{"compound": "C2H5 adsorbed on Mo(110) precovered with 1.1 PhMe per nm²", "system": "1.75 nm² surface supercell", "method": "r2SCAN+rVV10//rev-vdW-DF2", "remark": "the same calculation in rev-vdW-DF2 missed its lab check on clean surfaces; the clean surface's cell may differ in width", "adsorption energy difference from the bare surface (positive if weaker) [eV]": 0.12}
{"compound": "CH2CH2OH on Cp-precovered Ir(111) (1.9 Cp/nm²)", "system": "1.61 nm² surface supercell", "method": "RPBE//rev-vdW-DF2", "remark": "the same calculation in rev-vdW-DF2 missed its lab check on clean surfaces; the layer has a lower arrangement that the search missed; the clean surface's cell may differ in width", "adsorption energy difference from the bare surface (positive if weaker) [eV]": 0.40}
{"compound": "HI adsorbed on the Cl-precovered (4.8 nm⁻²), Si-terminated (112) surface of tetragonal WSi2", "system": "1.24 nm² surface supercell", "method": "optB88-vdW//rev-vdW-DF2", "remark": "the same calculation in rev-vdW-DF2 missed its lab check on clean surfaces; an adsorbed state may be short-lived", "adsorption energy difference from the bare surface (positive if weaker) [eV]": 0.13}
{"compound": "NbF5 on Si-terminated NbSi2(10-12) with 13.7 F atoms per nm² preadsorbed", "system": "1.53 nm² surface supercell", "method": "RPBE//rev-vdW-DF2", "remark": "the same calculation in rev-vdW-DF2 missed its lab check on clean surfaces; the surface itself rearranges; an adsorbed state may be short-lived; it may split as it lands; a ligand has nearly left the adsorbed molecule; may include a further rebuilding of the surface; it binds differently on the clean surface", "adsorption energy difference from the bare surface (positive if weaker) [eV]": -0.48}